[r2SCAN+rVV10] K3Nd2Sb3 (C2/m) (remark: 4f moments left out): net moment = 0.0 μB per atom
[r2SCAN+U] RbFe(CO3)2 (R-3): net moment = 0.0 μB per atom
[r2SCAN+U+rVV10] CoMo2F12 (P-1): net moment = 0.1 μB per atom
[r2SCAN] orthorhombic Zr₂GeO₂ (Pmmn): net moment = 0.0 μB per atom
[r2SCAN] tetragonal AgBSe₂ (I4̄2d): net moment = 0.0 μB per atom
[r2SCAN] monoclinic SrAl₃Ge₂ (P2/m): net moment = 0.0 μB per atom
[r2SCAN] orthorhombic Mn₃MoN₄ (Pnma): net moment = 0.0 μB per atom
[r2SCAN] tetragonal KMnTe₂ (I4̄m2): net moment = 1.0 μB per atom
[r2SCAN] monoclinic CaB₂TeO₆ (P2₁/c): net moment = 0.0 μB per atom
[r2SCAN] tetragonal cesium perchlorate (P4/nbm): net moment = 0.0 μB per atom
[r2SCAN] tetragonal Ag₂AuF₆ (P4₂/m): net moment = 0.0 μB per atom
[HSEsol] trigonal YbHgCl₂ (P3̄m1): net moment = 0.0 μB per atom
[r2SCAN+rVV10] trigonal AlSnTaO₆ (P312): net moment = 0.0 μB per atom
[r2SCAN] tetragonal FeNiIr₂ (I4̄m2): net moment = 1.0 μB per atom
[r2SCAN+rVV10] monoclinic BiRhRuO₆ (C2): net moment = 0.0 μB per atom
[r2SCAN] Ba3NiTe4 (P-6m2): net moment = 0.0 μB per atom
[r2SCAN+rVV10] trigonal Cr₂SnTe₅ (P3) (remark: the magnetic order is undecided): net moment = 0.7 μB per atom
[r2SCAN] tetragonal CuBS₂ (I4̄2d): net moment = 0.0 μB per atom
[r2SCAN] tetragonal MnCo₄InAl₂ (I4/mmm) (remark: the magnetic order is undecided): net moment = 0.0 μB per atom
[r2SCAN] monoclinic ScWCu₂C (C2/m): net moment = 0.0 μB per atom
[r2SCAN] Y2Fe2C2H (Pmmm): net moment = 0.0 μB per atom
[r2SCAN+U] monoclinic Ni₂InGaO₅ (P2₁/c): net moment = 0.0 μB per atom
[r2SCAN+rVV10] orthorhombic Mn(SH)Br (Pmn2₁): net moment = 0.0 μB per atom
[r2SCAN+rVV10] cubic SnNbO₃ (Fd3̄m): net moment = 0.0 μB per atom
[HSE06] CaCu3CoGe2TaO12 (P-1) (remark: the magnetic order is undecided): net moment = 0.1 μB per atom
[r2SCAN+rVV10] Mn2CrSbS6 (I212121): net moment = 1.1 μB per atom
[r2SCAN+rVV10] Ag2MnSe3S (P21/c) (remark: the magnetic order is undecided): net moment = 0.4 μB per atom
[r2SCAN] monoclinic Na₃RuO₄ (P2/c): net moment = 0.0 μB per atom
[r2SCAN] tetragonal MgTa (P4/nmm): net moment = 0.0 μB per atom
[r2SCAN+rVV10] monoclinic GeTa₂O₇ (Cm): net moment = 0.0 μB per atom
[r2SCAN] Ti3B (P21/m): net moment = 0.0 μB per atom
[r2SCAN] Sr3Er2Ru12O36 (R-3m) (remark: 4f moments left out): net moment = 0.0 μB per atom